Computed values

r2SCAN meta-GGA predicts that an unsupported 1.12-nm-thick nanosheet with (110) faces, made of cubic wolfram (W) (space group No. 229) (slab of 5 atomic layers, ordered H adlayer (7 atoms/nm²) on the top surface, 300 K, transport along [001]) (remark: not checked against measurements) has a G_ball/W (ΔEF = -0.2 eV) of 13.0 G₀/nm, a G_ball/W (ΔEF = -0.1 eV) of 14.1 G₀/nm, a G_ball/W (ΔEF = +0.1 eV) of 15.2 G₀/nm and a G_ball/W (ΔEF = +0.2 eV) of 16.3 G₀/nm.
RPBE on rescaled r2SCAN geometries predicts that an unsupported 0.38-nm-thick nanosheet with (111) faces, made of cubic tantalum(III) nitride (TaN) (space group No. 225) (3 atomic layers thick, Ta-terminated top and bottom, current in the [10-1] direction at 300 K) (remark: not checked against measurements) has a G_ball/W (ΔEF = -0.2 eV) of 4.85 G₀/nm, a G_ball/W (ΔEF = -0.1 eV) of 5.11 G₀/nm, a G_ball/W (ΔEF = +0.1 eV) of 5.62 G₀/nm and a G_ball/W (ΔEF = +0.2 eV) of 5.85 G₀/nm.